Computed values

crystal  symmetry  functional  K_0 [GPa]
SrAg₂AlSb  #107  PET-OMat-S (machine-learned potential)  51